Formula  Space group  Functional  r²SCAN+U emission energy Eem of Mn²⁺ [eV]
MgCl2·2H2O  C2/m, monoclinic  r2SCAN+U, scaled to measurement  2.00
F8In2Zn3  C2/m, monoclinic  r2SCAN+U, scaled to measurement  2.00
Ca3GeSi2O9  C2/c  r2SCAN+U, scaled to measurement  2.07
Mg2ZnS3  Cmc21  r2SCAN+U, scaled to measurement  2.35
rock-salt CaO  Fm-3m  r2SCAN+U, scaled to measurement  2.04
olivine-type Mg2S4Sn  -  r2SCAN+U, scaled to measurement  1.69
Ca4O20Si4SnTi3  P-1, triclinic  r2SCAN+U, scaled to measurement  1.92
La2MgO6Sn  P21/c, monoclinic  r2SCAN+U, scaled to measurement  1.76
Ba2O6SrTe  C2/m, monoclinic  r2SCAN+U, scaled to measurement  2.40
CaNb2O4  Pbcm, orthorhombic  r2SCAN+U, scaled to measurement  1.73
Cl8Li2Mg3  C2/m, monoclinic  r2SCAN+U, scaled to measurement  1.87
ordered Mg0.25Zn0.75S  P-43m, cubic  r2SCAN+U, scaled to measurement  2.20